Calculated properties

Compound & Space group & Case & Theory & Remark & Result \\
\hline
MoCl$_5$ on Ge(100)-(2×1) with each dimer atom capped by a single H & - & coverage 0.78 per nm², intact & HSE06-D3//r²SCAN+rVV10 & not checked against measurements; the gap nearly closes, so it's sensitive to the cell and method & ΔE$_{ads}$ (negative means binding) -1.08 eV \\
H_ad on free-standing ML BiOCl & - & - & dielectric-dependent range-separated hybrid r²SCAN & the defect holds the carrier little better than the perfect sheet does; such values missed their lab check & trap level E$_t$ − E$_v$ (−/2−) 4.87 eV; trap depth E$_c$ − E$_t$ (−/2−) 0.06 eV; absolute (-1/-2) transition level (vacuum level = 0) -3.94 eV \\
CH$_2$CHCH(CH$_2$)O* dissociation to CH$_2$CHCHCH$_2$* + O* at the (100) surface of iridium & - & - & optB88-vdW//rev-vdW-DF2 & not checked against measurements & Δ$_r$E for separately adsorbed species -0.60 eV \\
product complex of the gas-phase abstraction Cu(P(CH3)3)Cp + O → Cu(P(CH2)(CH3)2)Cp + OH & - & triplet & ωB97X-D3(BJ) & - & S$_{rel}$ (298 K, 1 bar, separated reactants as zero) -90.4 J/(mol K); additional inter-reactant Cu–O bond distance 1.88 Å; Cu–O Mayer BO (additional inter-reactant bond) 0.87; Hirshfeld fragment charge (first reactant) 0.51 e; integrated spin density on the atoms of reactant 1 1.87 \\
F⁻-mediated splitting of Ge(OH)$_3$-OGe(OH)$_3$ (GeO$_2$ model cluster) at its Ge–O bond under aqueous conditions & - & 6 further explicit waters, etchant at 1 mol/L, an alternative to the lowest path found, associative path & r²SCAN-D4/SMD//B3LYP-D4 & this method missed its lab check & free energy of activation ΔG$_{act}$ (25 °C, max. rise from reactants or any prior minimum) 52.2 kJ/mol \\
non-crystalline HfO$_2$ carrying 6.7 fluorine atoms per nm² of surface & - & C atom (bonded to 2 H and 2 C; one of 2 alike) of intact adsorbed Ru(EtCp)2, coverage 0.84 per nm² & r²SCAN ΔSCF on r²SCAN+rVV10 geometries & not checked against measurements; one small patch, and a learned potential made the glass; the surface is metastable, as it has a lower form & core-level C 1s binding-energy shift (relative to C bonded to 2 H and 2 C in gaseous Ru(EtCp)2) -0.21 eV; initial-state part of the C 1s shift (relative to C bonded to 2 H and 2 C in gaseous Ru(EtCp)2) 0.74 eV; final-state (screening) part of the C 1s shift (relative to C bonded to 2 H and 2 C in gaseous Ru(EtCp)2) -0.95 eV \\
c-Si (Fd-3m) at a substitutional Zn doping level of 3.9×10²⁰ cm⁻³ (atomic fraction 0.781%) & - & periodic array of neutral dopants, at the undoped r2SCAN lattice, no spin-orbit coupling & LAK on r²SCAN geometries & not checked against measurements; its carriers are neither clearly free nor bound; the valence band edge is ill-defined & doping-induced energy shift of the lowest VBM sublevel, minority spin -0.231 eV; spectral weight of the lowest VBM-derived level (minority spin) 43 %; ΔE$_{VBM}$ (doped − undoped, 2nd-lowest sublevel, minority spin) 0.307 eV; share of the valence-band-edge spectral weight in its second-lowest split component (minority spin) 55 % \\
2H-MoTe2 & P63/mmc & Be on Mo's site & G0W0@r²SCAN + r²SCAN+rVV10 relaxation energies & not converged with the cell's size; not checked against measurements & trap level E$_t$ − E$_v$ (+/0) 0.10 eV \\
cleavage of Al(CH$_3$)$_2$Cl* into Al(CH$_3$)$_2$* + Cl* on a RuAl(100) slab terminated by Al and pre-covered by 1.9 PF$_3$ per nm² & - & 1.07 nm² cell & harmonic transition-state theory on RPBE//rev-vdW-DF2 & may be too fast, as any rise to the separated fragments isn't counted & log₁₀ of the reaction probability per gas-surface collision at 300 °C, without blocking by the layer -2.4 \\
amorphous In-Zn oxide (In:Zn = 5:1) & - & O atom (bonded to 3 In and 1 Zn; 3.93 Å from the defect) at interstitial H (charge -1; as H on metal; nearest metals In at 1.9 Å, In at 2.0 Å, In at 2.9 Å, Zn at 3.1 Å and Zn at 3.4 Å) & r²SCAN & not checked against measurements; a learned potential made the glass; usually not the lowest form at this charge; without the cell's charged background, about 0.2 eV higher per unit of positive charge; with the core hole its sign may differ & O 1s binding energy shift without final-state effects, relative to the O average in the defect-free film 0.14 eV; initial-state contribution to the O 1s binding energy shift, referenced to the same atom with no defect present -0.11 eV \\
Mg on Ga's site with added H near the interface of Si3N4 on the polar faces of GaN & - & 0.9 Å into the GaN from interface 1, the Ga face, (0001), of GaN against Si3N4 & HSE & one site in one model; its depth differs with its charge; not checked against measurements & energy required to remove the H atom to a free neutral atom at fixed defect charge 0 4.71 eV; binding energy with respect to free atomic hydrogen (positive if favorable) for a Fermi level at the GaN valence band edge 4.71 eV; hydrogen binding energy referenced to the isolated atom (Fermi energy at the center of the GaN bandgap, positive if favorable) 4.10 eV; E$_{bind}$(H) (isolated-atom reference, exothermic positive, E$_F$ = E$_{CBM}$ of GaN) 2.50 eV \\
the gas-phase dissociative electron attachment e⁻ + Y(OH)(OEt)2 → Y(OH)(OEt)⁻ + OEt & - & - & ωB97M-V//ωB97X-D3(BJ) & not checked against measurements; a structure keeps a stray imaginary mode & minimum energy thermochemically required for the reaction at 0 K 3.97 eV \\